Calculated properties

Calculations on the reaction H2O(g) → OH* + H* (dissociative adsorption) at the two atoms of the upper terrace's last dimer (bare Si and bare Si) on otherwise H-saturated Si(001)(2×1) containing rebonded SB steps (4.73 nm² supercell) with transition-state theory on HSE06-D3(BJ)//r2SCAN+rVV10 (remark: r2SCAN+rVV10 missed its lab check on barriers) yield a base-10 logarithm of the per-site rate (s⁻¹, per free site) of barrier crossing from the gas at 1 Torr and 600 °C of 4.7, a base-10 logarithm of the per-site rate (s⁻¹, per free site) of barrier crossing from the gas at 1 Torr and 800 °C of 4.3, a base-10 logarithm of the per-site rate (s⁻¹, per free site) of barrier crossing from the gas at 1 Torr and 1000 °C of 4.0, a log₁₀ of the first-order rate constant for reaction from the adsorbed state, in s⁻¹, at 400 °C of 11.8, a log₁₀ of the first-order rate constant for reaction from the adsorbed state, in s⁻¹, at 600 °C of 12.0 and a log₁₀ of the first-order rate constant for reaction from the adsorbed state, in s⁻¹, at 800 °C of 12.1.
Calculations on the ligand transfer O* + NbCl5 → O-NbCl4* + Cl*, which hands Cl to a top Si atom (originally bonded to 4 O) on amorphous SiO₂ with a free OH coverage of 1.4 per nm² (1.45 nm² supercell) with transition-state theory on RPBE//r2SCAN+rVV10 (remark: not checked against measurements; a higher saddle may lie on the way; a lower path may exist; one patch of a glass that a learned potential made; the site is in a strained three-membered ring; the surface is metastable, as it has a lower form) yield a log10 of the rate per empty site in s⁻¹ for gas-phase reactant at 1 Torr crossing the barrier at 150 °C of -18.7, a log10 of the rate per empty site in s⁻¹ for gas-phase reactant at 1 Torr crossing the barrier at 250 °C of -15.1 and a log10 of the rate per empty site in s⁻¹ for gas-phase reactant at 1 Torr crossing the barrier at 350 °C of -12.7.